DFT results

When Li7Co3Mn2O12 (No. 12) is calculated with PBE+U, the formation energy is -1.99 eV/atom.